Simulation summary

DFT-LDA run on GaTe, two-dimensional crystal, +1.5% in-plane biaxial strain finished: lowest Γ-point phonon frequency excluding acoustic modes (imaginary reported as negative) = 44.91 1/cm